compound, space group, theory, average volume per atom [A^3/atom]
LaAlS3, I-4m2, PET-OMat-S+D3(BJ) (machine-learned potential), 25.5